Simulation summary

When the initial uptake of bis(ethylcyclopentadienyl)ruthenium after the inhibitor trimethoxy(propyl)silane (100 Pa; a layer with a one-molecule gap in each cell wherever it stays) on bare TiN(100) versus amorphous Si3N4 with 4.3 NH2 and 4.3 NH per nm² (precursor at 10 Pa) is calculated with transition-state theory on r²SCAN+rVV10 (no better than guessing on published processes) (remark: this method missed its lab check on sticking probabilities; first steps on ideal surfaces, not a film's selectivity; one patch of a glass that a learned potential made; the slab has a lower form; this approach missed its lab check on selectivity), the log10(rate on TiN(100) / rate on Si3N4) at 150 °C is 18.3.